DFT-r2SCAN run on orthorhombic NaO2 (sodium superoxide) in #58 finished: total magnetic moment per atom = 0.00 μ_B/atom